adsorbate-free Ru(0001), C atom (in C2H5Ga; bonded to 2 H, C and Ga) of reacted GaEt3 (split into C2H5Ga (on Ru) and 2 × C2H5 (on Ru)), 0.99 nm⁻² coverage by RPBE ΔSCF on r2SCAN+rVV10 geometries (remark: its lab check passed, but had no case like this; other products may be lower) -> binding energy of the C 1s photoemission line (zero at the Fermi level, calibrated using one measured line) 283.87 eV
TiSi2(001) (Strukturbericht C54, clean surface), C atom (bonded to 2 C and F) of intact adsorbed hexafluorobutadiene, 0.64 nm⁻² coverage by RPBE ΔSCF on r2SCAN+rVV10 geometries (remark: its lab check passed, but had no case like this; the thin slab distorts; the surface is metastable, as it has a lower form; at best metastable, as a reacted form is lower) -> binding energy of the C 1s photoemission line (zero at the Fermi level, calibrated using one measured line) 287.25 eV
adsorbate-free Rh(111), C atom (bonded to 3 H and N, and to Rh of the surface) of intact adsorbed Ta(NMe2)5, 1.01 nm⁻² coverage by PBEsol ΔSCF on r2SCAN+rVV10 geometries (remark: its lab check passed, but had no case like this; at best metastable, as a reacted form is lower) -> binding energy of the C 1s photoemission line (zero at the Fermi level, calibrated using one measured line) 285.15 eV
clean Si(100)-p(2×2) with buckled dimers, C atom (bonded to F and 2 C, and to Si of the surface; one of 2 alike) of intact adsorbed hexafluorobutadiene, 0.85 nm⁻² coverage by PBEsol ΔSCF on r2SCAN+rVV10 geometries (remark: its lab check passed, but had no case like this) -> binding energy Eb of the carbon 1s level with respect to the vacuum level of the surface without adsorbates (calibrated to one measured line) 291.20 eV
amorphous InGaZnO4 with a surface OH density of 6.9 nm⁻², C atom (in C4H10Al; bonded to 3 H and C; C-C 1.54 Å) of reacted AlEt3 (split into C4H10Al (on O) and C2H5 (on Ga)), 0.86 nm⁻² coverage by r2SCAN ΔSCF on r2SCAN+rVV10 geometries (remark: its lab check passed, but had no case like this; one small patch, and a learned potential made the glass; the surface is metastable, as it has a lower form; other products may be lower) -> binding energy Eb of the carbon 1s level with respect to the vacuum level of the surface without adsorbates (calibrated to one measured line) 289.89 eV
adsorbate-free Ir(111), C atom (in C4MoO4; bonded to O and Mo, and to Ir of the surface) of reacted Mo(CO)6 (split into C4MoO4 (on Ir) and 2 × CO (on Ir)), 0.98 nm⁻² coverage by PBEsol ΔSCF on r2SCAN+rVV10 geometries (remark: its lab check passed, but had no case like this; other products may be lower) -> binding energy of the C 1s photoemission line (zero at the Fermi level, calibrated using one measured line) 285.50 eV
amorphous SiO2 with 4.1 OH per nm², C atom (in C12H34N4Zr; bonded to 3 H and C; 5.1 Å above the adsorbate-free surface's top heavy atom) of reacted Zr(NEtMe)4 (turned into C12H34N4Zr (with H2 from the slab, on O)), coverage 0.69 per nm² by PBEsol ΔSCF on r2SCAN+rVV10 geometries (remark: its lab check passed, but had no case like this; one small patch, and a learned potential made the glass; the surface is metastable, as it has a lower form; other products may be lower) -> binding energy Eb of the carbon 1s level with respect to the vacuum level of the surface without adsorbates (calibrated to one measured line) 291.33 eV
adsorbate-free W(110), C atom (in C2H5; bonded to 3 H and C, and to W of the surface) of reacted EtI (split into C2H5 (on W) and I (on W)), 0.88 nm⁻² coverage by r2SCAN ΔSCF on r2SCAN+rVV10 geometries (remark: its lab check passed, but had no case like this; other products may be lower) -> binding energy of the C 1s photoemission line (zero at the Fermi level, calibrated using one measured line) 285.21 eV
clean monoclinic HfO2(-111) surface, C atom (bonded to 2 H, C and Al; C-C 1.54 Å, C-Al 2.00 Å) of intact adsorbed AlEt3, 0.76 nm⁻² coverage by HSE06 ΔSCF on r2SCAN+rVV10 geometries (remark: its lab check passed, but had no case like this) -> binding energy Eb of the carbon 1s level with respect to the vacuum level of the surface without adsorbates (calibrated to one measured line) 288.62 eV
adsorbate-free Co(0001), C atom (in C7H10Pt; bonded to H and 2 C, and to 2 Co of the surface) of reacted Pt(MeCp)Me3 (split into C7H10Pt (on Co) and 2 × CH3 (on Co)), 1.19 nm⁻² coverage by RPBE ΔSCF on r2SCAN+rVV10 geometries (remark: its lab check passed, but had no case like this; other products may be lower) -> binding energy of the C 1s photoemission line (zero at the Fermi level, calibrated using one measured line) 284.28 eV
gaseous (1,5-cyclooctadiene)(ethylcyclopentadienyl)iridium (Ir(EtCp)(cod)), C atom (bonded to 3 C and Ir), free gas-phase molecule by r2SCAN ΔSCF on r2SCAN+rVV10 geometries (remark: its lab check passed, but lacked some of these elements) -> C 1s ionization potential (IP, relative to vacuum, aligned to one experimental line) 290.18 eV, ΔBE(C 1s) vs. gas-phase CH4 (reference C bonded to 4 H) -0.66 eV, C 1s binding-energy shift excluding final-state relaxation, relative to C coordinated to 4 H in gaseous CH4 1.32 eV, final-state effect on the C 1s core-electron binding energy shift from C bonded to 4 H in gaseous CH4 -1.98 eV
amorphous Al2O3 with a surface OH density of 7.2 nm⁻², C atom (in C2H2; bonded to H and C, and to Al of the surface) of reacted C2H2 (turned into C2H3O (with OH from the slab, on Al)), 0.90 nm⁻² coverage by PBEsol ΔSCF on r2SCAN+rVV10 geometries (remark: one small patch, and a learned potential made the glass; the surface is metastable, as it has a lower form; other products may be lower) -> binding energy Eb of the carbon 1s level with respect to the vacuum level of the surface without adsorbates (calibrated to one measured line) 288.20 eV
bare monoclinic ZrO2(-111), C atom (bonded to H and 2 C) of intact adsorbed hexafluoroacetylacetone (enol), coverage 0.75 per nm² by HSE06 ΔSCF on r2SCAN+rVV10 geometries (remark: its lab check passed, but had no case like this; at best metastable, as a reacted form is lower) -> binding energy Eb of the carbon 1s level with respect to the vacuum level of the surface without adsorbates (calibrated to one measured line) 289.54 eV
adsorbate-free CoSi2(111) cut to expose an intact Si-Co-Si sandwich layer, C atom (in C8H21N2Si; bonded to N and 3 C; C-N 1.48 Å, C-C 1.52 to 1.53 Å) of reacted SiH2(NHtBu)2 (split into C8H21N2Si (on Co and Si) and H (on Co and Si)), 0.91 nm⁻² coverage by RPBE ΔSCF on r2SCAN+rVV10 geometries (remark: its lab check passed, but had no case like this; other products may be lower; the hole is probably overscreened in this small cell; a charge-transfer final state, so the main line may lie higher) -> binding energy of the C 1s photoemission line (zero at the Fermi level, calibrated using one measured line) 286.17 eV
bare MgO (100) substrate, C atom (bonded to 3 H and N; one of 8 alike) of intact adsorbed Hf(NMe2)4, 0.71 nm⁻² coverage by r2SCAN ΔSCF on r2SCAN+rVV10 geometries (remark: its lab check passed, but had no case like this) -> binding energy Eb of the carbon 1s level with respect to the vacuum level of the surface without adsorbates (calibrated to one measured line) 290.02 eV
bare RuAl (110) substrate, C atom (in C11H22HfN3; bonded to H and 2 C, and to Ru of the surface; one of 2 alike) of reacted HfCp(NMe2)3 (split into C11H22HfN3 (on Al and Ru) and H (on Ru)), 1.00 nm⁻² coverage by r2SCAN ΔSCF on r2SCAN+rVV10 geometries (remark: its lab check passed, but had no case like this; other products may be lower) -> binding energy of the C 1s photoemission line (zero at the Fermi level, calibrated using one measured line) 283.95 eV
adsorbate-free Al(111), C atom (in C2H5; bonded to 3 H and C) of reacted ZnEt2 (split into C2H5Zn (on Al) and C2H5 (on Al)), 0.91 nm⁻² coverage by PBEsol ΔSCF on r2SCAN+rVV10 geometries (remark: its lab check passed, but had no case like this; other products may be lower) -> binding energy of the C 1s photoemission line (zero at the Fermi level, calibrated using one measured line) 284.41 eV
gaseous (diethylamino)silane (SiH3(NEt2)), C atom (bonded to 2 H, N and C; one of 2 alike), isolated molecule by HSE06 ΔSCF on r2SCAN+rVV10 geometries -> C 1s ionization potential (IP, relative to vacuum, aligned to one experimental line) 291.40 eV, ΔBE(C 1s) vs. gas-phase CH4 (reference C bonded to 4 H) 0.56 eV
gaseous bis(tert-butylamino)silane (SiH2(NHtBu)2), C atom (bonded to 3 H and C; one of 6 alike), free gas-phase molecule by RPBE ΔSCF on r2SCAN+rVV10 geometries -> C 1s ionization potential (IP, relative to vacuum, aligned to one experimental line) 290.11 eV, ΔBE(C 1s) vs. gas-phase CH4 (reference C bonded to 4 H) -0.73 eV
adsorbate-free Cu(111), C atom (bonded to 3 H and Sb; one of 3 alike) of intact adsorbed SbMe3, 1.14 nm⁻² coverage by RPBE ΔSCF on r2SCAN+rVV10 geometries (remark: its lab check passed, but had no case like this) -> binding energy of the C 1s photoemission line (zero at the Fermi level, calibrated using one measured line) 284.28 eV
gaseous pentakis(dimethylamido)tantalum (Ta(NMe2)5), C atom (bonded to 3 H and N; one of 10 alike), free gas-phase molecule by HSE06 ΔSCF on r2SCAN+rVV10 geometries (remark: its lab check passed, but lacked some of these elements) -> C 1s ionization potential (IP, relative to vacuum, aligned to one experimental line) 290.66 eV, ΔBE(C 1s) vs. gas-phase CH4 (reference C bonded to 4 H) -0.18 eV
adsorbate-free Mo(110), C atom (in CH3; bonded to 3 H, and to 3 Mo of the surface) of the adsorbed product of the step AlMe3 → AlMe2* + Me*, 0.89 nm⁻² coverage by RPBE ΔSCF on r2SCAN+rVV10 geometries (remark: its lab check passed, but had no case like this; the product may have lower forms) -> binding energy of the C 1s photoemission line (zero at the Fermi level, calibrated using one measured line) 284.30 eV
gaseous pentacarbonyliron (Fe(CO)5), C atom (bonded to O and Fe; the lower in binding energy of 2 such; one of 3 alike), isolated molecule by PBEsol ΔSCF on r2SCAN+rVV10 geometries -> C 1s ionization potential (IP, relative to vacuum, aligned to one experimental line) 293.79 eV, ΔBE(C 1s) vs. gas-phase CH4 (reference C bonded to 4 H) 2.95 eV
amorphous Si3N4 with 4.3 NH2 and 4.3 NH per nm², C atom (bonded to H, 2 C and Zr; one of 5 alike) of intact adsorbed ZrCp(NMe2)3, coverage 0.86 per nm² by PBEsol ΔSCF on r2SCAN+rVV10 geometries (remark: its lab check passed, but had no case like this; one small patch, and a learned potential made the glass; the surface is metastable, as it has a lower form; partly dissociated, with a bond stretched by over 18%; a bond of the surface opens) -> binding energy Eb of the carbon 1s level with respect to the vacuum level of the surface without adsorbates (calibrated to one measured line) 289.58 eV